monoclinic ZrO$_{2}$ (No. 14), F–F defect pair (F$_{\mathrm{O}}$–F$_{\mathrm{i}}$), charge +1, spin 1/2, on the O site with 3 Zr at a mean 2.09 Å, about C1 symmetry, nucleus: Zr with 7 O at 2.06 to 2.27 Å, 2.16 Å from the atom with the most spin; DFT-HSE06 (remark: the isotropic part is numerically unsure by about 3 MHz; the isotropic part lacks core polarization); ⁹¹Zr isotropic hyperfine coupling constant: 10.8 MHz